Q: What does DFT-HSE06 give for Sr_{La} in rhombohedral perovskite LaAlO3 (most favourable atomic arrangement for each defect charge) (remark: rough, as the host's stress is far from linear; not checked against measurements)?
A: The change in formation energy at a hydrostatic volume change of -1.5% (charge -1, Fermi level at the valence band top) is 4 meV, the change in formation energy at a hydrostatic volume change of +1.5% (charge -1, Fermi level at the valence band top) is -6 meV, the change in formation energy at -2% biaxial strain in the (001) plane (charge -1, Fermi level at the valence band top) is -20 meV, the change in formation energy at +2% biaxial strain in the (001) plane (charge -1, Fermi level at the valence band top) is -78 meV, the change in formation energy at -1% strain under uniaxial stress along [100] in the most favourable orientation (charge -1, Fermi level at the valence band top) is -80 meV and the change in formation energy at +1% strain under uniaxial stress along [100] in the most favourable orientation (charge -1, Fermi level at the valence band top) is -30 meV.

Task: estimate the DFT-HSE06 result for Re_{Ga} in cubic GaP (most favourable atomic arrangement for each defect charge) (remark: not checked against measurements).
Answer: change in formation energy at a hydrostatic volume change of -1.5% (charge 0) -15 meV, change in formation energy at a hydrostatic volume change of +1.5% (charge 0) 16 meV, change in formation energy at -2% biaxial strain in the (001) plane in the most favourable orientation (charge 0) -25 meV, change in formation energy at +2% biaxial strain in the (001) plane in the most favourable orientation (charge 0) 22 meV, change in formation energy at -1% strain under uniaxial stress along [110] in the most favourable orientation (charge 0) -6 meV and change in formation energy at +1% strain under uniaxial stress along [110] in the most favourable orientation (charge 0) 5 meV

Task: estimate the DFT-HSE06 result for H_{i}–Hf_{Al} in corundum (Al2O3) (most favourable atomic arrangement for each defect charge) (remark: not checked against measurements).
Answer: change in formation energy at a hydrostatic volume change of -1.5% (charge 0) 311 meV, change in formation energy at a hydrostatic volume change of +1.5% (charge 0) -300 meV, change in formation energy at -2% biaxial strain in the (001) plane (charge 0) 884 meV, change in formation energy at +2% biaxial strain in the (001) plane (charge 0) -841 meV, change in formation energy at -1% strain under uniaxial stress along [100] in the most favourable orientation (charge 0) 151 meV and change in formation energy at +1% strain under uniaxial stress along [100] in the most favourable orientation (charge 0) -151 meV

Task: estimate the DFT-HSE06 result for Te_{Si}–Sn_{Si} in diamond cubic Si [Fd-3m, #227] (most favourable atomic arrangement for each defect charge).
Answer: change in formation energy at a hydrostatic volume change of -1.5% (charge +2, Fermi level at the valence band top) 230 meV, change in formation energy at a hydrostatic volume change of +1.5% (charge +2, Fermi level at the valence band top) -223 meV, change in formation energy at -2% biaxial strain in the (001) plane in the most favourable orientation (charge +2, Fermi level at the valence band top) 568 meV, change in formation energy at +2% biaxial strain in the (001) plane in the most favourable orientation (charge +2, Fermi level at the valence band top) -46 meV, change in formation energy at -1% strain under uniaxial stress along [110] in the most favourable orientation (charge +2, Fermi level at the valence band top) 230 meV and change in formation energy at +1% strain under uniaxial stress along [110] in the most favourable orientation (charge +2, Fermi level at the valence band top) -16 meV

Task: estimate the DFT-HSE06 result for F_{O}–Al_{Y} in C-type Y2O3 (most favourable atomic arrangement for each defect charge) (remark: not checked against measurements).
Answer: change in formation energy at a hydrostatic volume change of -1.5% (charge -1, Fermi level at the valence band top) 25 meV, change in formation energy at a hydrostatic volume change of +1.5% (charge -1, Fermi level at the valence band top) -34 meV, change in formation energy at -2% biaxial strain in the (001) plane in the most favourable orientation (charge -1, Fermi level at the valence band top) -52 meV, change in formation energy at +2% biaxial strain in the (001) plane in the most favourable orientation (charge -1, Fermi level at the valence band top) -139 meV, change in formation energy at -1% strain under uniaxial stress along [110] in the most favourable orientation (charge -1, Fermi level at the valence band top) -70 meV and change in formation energy at +1% strain under uniaxial stress along [110] in the most favourable orientation (charge -1, Fermi level at the valence band top) -82 meV

Task: estimate the DFT-HSE06 result for Tc_{Ge} in argutite (GeO2) (most favourable atomic arrangement for each defect charge) (remark: the supercell may bias an open shell's anisotropy; not checked against measurements).
Answer: change in formation energy at a hydrostatic volume change of -1.5% (charge +2, Fermi level at the valence band top) 115 meV, change in formation energy at a hydrostatic volume change of +1.5% (charge +2, Fermi level at the valence band top) -114 meV, change in formation energy at -2% biaxial strain in the (001) plane (charge +2, Fermi level at the valence band top) 116 meV, change in formation energy at +2% biaxial strain in the (001) plane (charge +2, Fermi level at the valence band top) -168 meV, change in formation energy at -1% strain under uniaxial stress along [100] (charge +2, Fermi level at the valence band top) 5 meV and change in formation energy at +1% strain under uniaxial stress along [100] (charge +2, Fermi level at the valence band top) -34 meV

Q: What does DFT-HSE06 give for S on P's site in zinc-blende InP [F-43m] (in its lowest form at each charge)?
A: The change in formation energy at a hydrostatic volume change of -1.5% (charge +1, Fermi level at the valence band top) is 17 meV, the change in formation energy at a hydrostatic volume change of +1.5% (charge +1, Fermi level at the valence band top) is -17 meV, the change in formation energy at -2% biaxial strain in the (001) plane (charge +1, Fermi level at the valence band top) is 90 meV, the change in formation energy at +2% biaxial strain in the (001) plane (charge +1, Fermi level at the valence band top) is 100 meV, the change in formation energy at -1% strain under uniaxial stress along [110] (charge +1, Fermi level at the valence band top) is 56 meV and the change in formation energy at +1% strain under uniaxial stress along [110] (charge +1, Fermi level at the valence band top) is 26 meV.

Task: estimate the DFT-HSE06 result for O_{i}–Mo_{In} in cubic In2O3 (most favourable atomic arrangement for each defect charge) (remark: the supercell may bias an open shell's anisotropy; not checked against measurements).
Answer: change in formation energy at a hydrostatic volume change of -1.5% (charge 0) 26 meV, change in formation energy at a hydrostatic volume change of +1.5% (charge 0) -28 meV, change in formation energy at -2% biaxial strain in the (001) plane in the most favourable orientation (charge 0) 38 meV, change in formation energy at +2% biaxial strain in the (001) plane in the most favourable orientation (charge 0) -41 meV, change in formation energy at -1% strain under uniaxial stress along [110] in the most favourable orientation (charge 0) -38 meV and change in formation energy at +1% strain under uniaxial stress along [110] in the most favourable orientation (charge 0) -45 meV

Task: estimate the DFT-HSE06 result for Na on Cu's site next to interstitial H in Cu2O [Pn-3m] (in its lowest form at each charge) (remark: it may have changed its form; not checked against measurements).
Answer: change in formation energy at a hydrostatic volume change of -1.5% (charge +1, Fermi level at the valence band top) 62 meV

Task: estimate the DFT-HSE06 result for Sc on Hf's site next to Sr on Hf's site in HfZrO4 [Pc] (an ordered alloy, in its lowest form at each charge) (remark: the pair may not be bound; not checked against measurements).
Answer: change in formation energy at a hydrostatic volume change of -1.5% (charge -3, Fermi level at the valence band top) 342 meV, change in formation energy at a hydrostatic volume change of +1.5% (charge -3, Fermi level at the valence band top) -323 meV, change in formation energy at -2% biaxial strain in the (001) plane (charge -3, Fermi level at the valence band top) 498 meV, change in formation energy at +2% biaxial strain in the (001) plane (charge -3, Fermi level at the valence band top) -497 meV, change in formation energy at -1% strain under uniaxial stress along [100] (charge -3, Fermi level at the valence band top) 7 meV and change in formation energy at +1% strain under uniaxial stress along [100] (charge -3, Fermi level at the valence band top) -13 meV

Task: estimate the DFT-HSE06 result for S_{C}–B_{C} in 4H-SiC [P6_3mc, #186] (most favourable atomic arrangement for each defect charge) (remark: not checked against measurements).
Answer: change in formation energy at a hydrostatic volume change of -1.5% (charge -1, Fermi level at the valence band top) 351 meV, change in formation energy at a hydrostatic volume change of +1.5% (charge -1, Fermi level at the valence band top) -346 meV, change in formation energy at +2% biaxial strain in the (001) plane (charge -1, Fermi level at the valence band top) -1009 meV, change in formation energy at -1% strain under uniaxial stress along [100] in the most favourable orientation (charge -1, Fermi level at the valence band top) 78 meV and change in formation energy at +1% strain under uniaxial stress along [100] in the most favourable orientation (charge -1, Fermi level at the valence band top) -237 meV

Task: estimate the DFT-HSE06 result for F on O's site next to Ge on La's site in hexagonal La2O3 [P-3m1] (in its lowest form at each charge) (remark: not checked against measurements).
Answer: change in formation energy at a hydrostatic volume change of -1.5% (charge +2, Fermi level at the valence band top) 22 meV, change in formation energy at a hydrostatic volume change of +1.5% (charge +2, Fermi level at the valence band top) -39 meV, change in formation energy at -2% biaxial strain in the (001) plane (charge +2, Fermi level at the valence band top) -350 meV, change in formation energy at +2% biaxial strain in the (001) plane (charge +2, Fermi level at the valence band top) 396 meV, change in formation energy at -1% strain under uniaxial stress along [100] in the most favourable orientation (charge +2, Fermi level at the valence band top) 18 meV and change in formation energy at +1% strain under uniaxial stress along [100] in the most favourable orientation (charge +2, Fermi level at the valence band top) 23 meV